First-principles data

When Pca2₁ ZrO$_2$ with 3.12% Ca on cation sites, compensated by vacancies on 1.56% of O sites (ε$_{biax}$ = -2%, (001) film, one Zr$_{31}$CaO$_{63}$ SQS, monodomain, axes: 1 long, 3 along P (P = 0 in fluorite)) is calculated with DFT (r2SCAN) (remark: not checked against measurements), the elastic constant C44 is 85 GPa, the elastic constant C55 is 87 GPa and the elastic constant C66 is 127 GPa.
When Ta substituting for Al at the Σ3 (112)[1-10] symmetric tilt grain boundary in RuAl with the CsCl structure (1 solute atom per 0.87 nm²) is calculated with DFT-PBEsol (remark: not checked against measurements), the segregation energy from a substitutional site in bulk RuAl (negative if bound) (most stable site) is -0.20 eV.
We ran rev-vdW-DF2 on Hf(OtBu)4 adsorbed on TiN(111), with a full layer of NH in the places of the next N (0.68 intact molecules per nm²) (remark: not checked against measurements; an idealized termination) and found that its adsorption energy (negative if bound) is -0.89 eV.
When a single Pd atom on unsupported monolayer hexagonal BN with one B vacancy at 6% equibiaxial tensile strain is calculated with RPBE on r2SCAN+rVV10 geometries (remark: not checked against measurements; leaving the opening costs more), the barrier to pass through the sheet from where it lands is 0.73 eV.
When a 6-layer stack of InSe in AbbA BccB CaaC AbbA BccB CaaC stacking (atomic planes listed from the bottom, A/B/C for anions and a/b/c for cations) is calculated with rev-vdW-DF2 with spin-orbit coupling (remark: not checked against measurements), the mean electrostatic potential at layer 2's atoms minus layer 1's (from the bottom) is 14.8 mV, the mean electrostatic potential at layer 3's atoms minus layer 2's (from the bottom) is -0.6 mV, the mean electrostatic potential at layer 4's atoms minus layer 3's (from the bottom) is -4.0 mV, the mean electrostatic potential at layer 5's atoms minus layer 4's (from the bottom) is -8.7 mV and the mean electrostatic potential at layer 6's atoms minus layer 5's (from the bottom) is -28.7 mV.
When substitutional Mn (Mn$_\text{Si}$) in diamond cubic Si (No. 227) (charge -1, spin 2, about Cs symmetry, nucleus: Si with 4 Si at 2.33 to 2.36 Å, 3.94 Å from the atom with the most spin) is calculated with r2SCAN on HSE06 geometries (remark: may be spin-contaminated; the isotropic part lacks core polarization), the isotropic ²⁹Si hyperfine coupling a is -6.99 MHz and the axial ²⁹Si hyperfine coupling b (A∥ = a + 2b) is -0.74 MHz.
When C on O's site next to N on O's site in β-Ga2O3 (C2/m) (charge 0, spin 1/2, on the O site with 3 Ga at a mean 1.87 Å and the O site with 3 Ga at a mean 1.87 Å, about Cs symmetry, nucleus: Ga with 4 O at 1.84 to 1.87 Å, 4.75 Å from the atom with the most spin, mean of 2 alike) is calculated with hybrid DFT (HSE06) (remark: this charge is never the stable one; the isotropic part lacks core polarization), the principal ⁶⁹Ga hyperfine value (smallest in size) is 11.7 MHz, the principal ⁶⁹Ga hyperfine value (middle in size) is 12.0 MHz and the principal ⁶⁹Ga hyperfine value (largest in size) is 16.2 MHz.
We ran transition-state theory on RPBE-D3(0) on r2SCAN+rVV10 geometries on one Ne atom on free-standing monolayer 1H-WS2 with two S vacancies, one in each face and as close as they can be (remark: not checked against measurements; bonds of the sheet break open; new bonds form within the sheet; rough, by a factor of ten or more; no tunnelling) and found that its log10 of the rate of crossing the barrier through the sheet in s⁻¹ (per opening, from the gas at 1 bar, 25 °C) is -115.4 and its log10 of the rate of crossing the barrier through the sheet in s⁻¹ (per opening, from the gas at 1 bar, 400 °C) is -47.5.
We ran PBEsol on rescaled r2SCAN geometries on an additional O atom in a-Ta$_{75}$Si$_{25}$ (in one cell, at the most stable site, with nearby atoms Ta 2.11, Ta 2.11, Ta 2.14, Ta 2.16, Ta 2.16 Å away, without zero-point energy) (remark: not checked against measurements; the glass itself settled at a site, which makes this unsure; a learned potential made the glass) and found that its solution energy at the most stable site (per atom, from triplet O2 gas) is -4.04 eV.
We ran HSE06-D3(BJ)//r2SCAN+rVV10 on the reaction In(SCH3)3* + 3 H* (on O) → In vacancy holding 3 H + In(SCH3)3(g) at a top In atom (originally bonded to 5 O) on adsorbate-free In$_2$O$_3$(111) (bixbyite) (surface unit cell of 1.78 nm²) (remark: not checked against measurements; a state may be metastable) and found that its desorption energy of the etch product is 3.59 eV.
When a free-standing (-101) film of 8 cation layers cut from monoclinic (P21/c) ZrO2 (with 1 HF taken up on each face per 35 Å² cell) is calculated with one-shot HSE06 on r2SCAN+rVV10 orbitals and geometries (remark: not checked against measurements; sensitive to the arrangement of H; the k-mesh can miss a band edge), the ionisation energy (mean of both faces) is 8.36 eV, the electron affinity (mean of both faces) is 2.91 eV and the calculated band gap (counting any surface states) is 5.45 eV.
When trisilylamine adsorbed on Mo(110), with half a layer of O in threefold hollows (2×1) (0.89 intact molecules per nm²) is calculated with r2SCAN+rVV10 (remark: at best metastable, as a reacted form is lower in r2SCAN+rVV10), the shortest bond from adsorbate H to surface Mo is 1.98 Å, the largest change in Si-H bond length on adsorption is 0.071 Å and the largest change in Si-N bond length on adsorption is 0.021 Å.